{"compound": "(110) Be₂MnSi surface", "space_group": "I-4m2, #119", "method": "r²SCAN", "E_vac − EF [eV]": 4.6}
{"compound": "IrMnO₄", "space_group": "I4₁md, #109", "method": "r²SCAN", "mass loss as O₂ in the first decomposition step [%]": 10.3}